Simulation summary

HSE06 run on TiVO4 [C222_1], (110) facet, 13.8 Å thick layer finished: electron affinity = 4.54 eV
N12 run on orthorhombic SiSe2 [Ibam], antimony at the silicon position (SbSi), substituted fraction x = 1/16 finished: net spin moment of the cell = 1 μB, largest spin moment on one atom = 0.194 μB